Calculated properties

DFT-r2SCAN run on CdMg₃S₄ (P4̄3m) finished: bulk modulus = 60 GPa
r²SCAN+rVV10 run on AgPtS₃Sb (P2₁2₁2₁) finished: shear elastic modulus = 17 GPa, E = 44 GPa
DFT-HSE06 run on LiNbO3-type O₃SnZn (R3c) finished: calculated band-gap energy = 3.13 eV [measured: band gap = 3.4 eV]
HSEsol run on AgF₄La (P4/mmm) finished: mean atomic volume = 15.6 A^3/atom
DFT-HSE06 run on AsAuO₄ (C2/c) finished: calculated min. direct gap = 3.84 eV
DFT-r2SCAN run on Mg2HgZn2S5 (I-4m2) finished: mean atomic volume = 22.0 A^3/atom
optB86b-vdW run on Ba₂PtZn (R3m) finished: heat of formation = -0.57 eV atom⁻¹
DD-RSH-CAM with spin-orbit coupling run on CdGaPS (Pca2₁) finished: calculated Eg^dir − Eg (DD-RSH-CAM) = 0.00 eV
DFT-r2SCAN run on GeSc₅Se₅ (C2/m) finished: ρph(300 K) along the best-conducting direction (r2SCAN, SOC-corrected where applicable) = 25.48 μΩ cm
DFT-r2SCAN run on Gd₂NaTe₃ (Immm), (011) facet finished: work function φ = 2.62 eV
HSEsol run on CdMg₂Te₃ (Cc) (remark: without LO-TO splitting) finished: top zone-centre optical mode = 268 cm-1
r²SCAN+rVV10 run on Sc₂SnTe₄ (Pnma) finished: mean atomic volume = 30.1 A^3/atom
DFT-r2SCAN run on AuGeTe (Pmn21) finished: shear elastic modulus = 12 GPa, E = 31 GPa
DFT-HSE06 run on Cd₂HgO₃ (R3̄m) finished: calculated band-gap energy = 1.36 eV
DFT-PBEsol run on CaSc3AsSe3 (Pm-3m), wavelength: 555, thickness: 200 finished: minimum plasma energy over polarizations = 4.36 eV, middle principal plasma frequency normalised by the highest = 1, reflectivity at 555 nm = 25 %, quasi-static Q_LSPR (−ε1/ε2) at 555 nm = 0.00, lightness in CIE L*a*b* colour space = 57, CIELAB a* = -3
DFT-r2SCAN run on RhSiY (Pnma) finished: clean-limit London penetration depth (r2SCAN, with any spin-orbit correction) = 78 nm, intrinsic coherence length ξ0 (r²SCAN, SOC-corrected where applicable) = 1491 nm, electron–phonon coupling constant times mean square phonon energy (r2SCAN, including any spin–orbit correction) = 180 meV², electron-phonon-coupling-weighted log-average phonon energy = 16.7 meV
r²SCAN+U run on Sr3LaMnCrO8 (Amm2) finished: shear elastic modulus = 87 GPa, E = 219 GPa
AMSET without the carriers' screening of phonons (r²SCAN's bands fitted to HSE06's, with spin-orbit coupling) run on Ga₄S₉Sb₂ (P3̄c1) finished: fraction of electron scattering due to polar phonons in the pure crystal at 300 K = 98 %, n-type power factor anisotropy at 300 K (AMSET, best-axis peak over worst-axis value at the same doping) = 1.9, (S²σ)_max along the best-performing axis (n-type, T = 300 K, AMSET) = 3.7 μW/(cm K²), n-type electrical conductivity from AMSET at a carrier density of 10¹⁹ cm⁻³ and T = 300 K = 42 S/cm, AMSET-calculated mobility at 300 K for an electron concentration of 10¹⁹ cm⁻³ = 26 cm² V⁻¹ s⁻¹
DFT-HSE06 run on B3 MgO finished: calculated min. direct gap = 5.30 eV [measured: MgO (rocksalt, Fm-3m): band gap = 7.5 eV (direct)]
DFT-r2SCAN run on AgCdCuSe₄Si (Pc) finished: bulk modulus = 59 GPa
DFT-r2SCAN run on Ge₅La₈Te (I4̄) finished: bulk modulus = 50 GPa
r²SCAN+U, with HSE06's ε∞ run on MgFeGe2O6 (C2/c) finished: static dielectric constant ε0 = 8.5
r²SCAN+U run on Mn3Fe4V6O24 (P-1) finished: mean atomic volume = 12.7 A^3/atom
DFT-HSE06 run on GaIn₃Sb₄ (I4̄2m) finished: calculated band-gap energy = 0.43 eV
AMSET without the carriers' screening of phonons (r²SCAN's bands fitted to HSE06's, with spin-orbit coupling) run on Al₂Se₆Zn₃ (R3) finished: p-type carrier mobility at 900 K computed with AMSET = 3 cm² V⁻¹ s⁻¹, peak thermoelectric power factor (PF) for holes calculated with AMSET at 900 K = 5.9 μW/(cm K²), S (AMSET, p = 10¹⁹ cm⁻³, T = 900 K) = 509 uV/K, maximum p-type thermoelectric figure of merit at 900 K (assumed κL) = 0.43, hole mobility μh at 900 K along the second-highest-mobility axis (AMSET) = 1 cm² V⁻¹ s⁻¹, Fröhlich scattering rate for holes in the pristine material at 900 K = 416.4 per ps
DFT-r2SCAN run on Fe₅Ni₂ (I4/mmm) finished: heat of formation = -0.04 eV atom⁻¹
DFT-r2SCAN run on BiCoZr (F4̄3m) finished: total magnetic moment per atom = 0.00 μB per atom
DD-RSH-CAM with spin-orbit coupling run on HfLi₂O₃ (Cmmm) finished: calculated band-gap energy = 7.48 eV
DFT-r2SCAN run on InAlSb2 (P-4m2) finished: bulk modulus = 50 GPa
Boltzmann equation in r²SCAN run on chalcopyrite As₂BeSn finished: ratio of coherence conductivity κc to total lattice thermal conductivity κL at 300 K (BTE with the r2SCAN functional) = 0.40 %, lattice thermal conductivity anisotropy κ_max/κ_min at 300 K (r2SCAN) = 1.11, κ_lat along the lowest-conductivity axis (T = 300 K, r²SCAN) = 24.05 W m⁻¹ K⁻¹, mean relative phonon linewidth at 300 K (r2SCAN) = 0.3 %, BTE-calculated mean phonon thermal conductivity κph at 300 K using the r²SCAN functional = 25.81 W m⁻¹ K⁻¹
r²SCAN+rVV10, harmonic run on Er2SI2 (R-3m) finished: r2SCAN minimum phonon frequency ω_min over cell-doubling modes (< 0 if imaginary) = 12 cm-1, largest vibrational wavenumber at the Brillouin-zone centre (r2SCAN, LO shift omitted) = 328 cm-1, minimum optical phonon frequency at q = 0 (r2SCAN, imaginary given as negative) = 61 cm-1, ⟨ωph⟩ (r2SCAN) = 139 cm-1, zero-point energy (r2SCAN) = 25.9 meV per atom, r2SCAN first phonon gap ω_top/ω_bottom (no gap = 1) = 1.67
DFT-r2SCAN run on AgAlCd₂S₄ (Cm), (001) facet finished: specific surface energy = 0.36 J/m²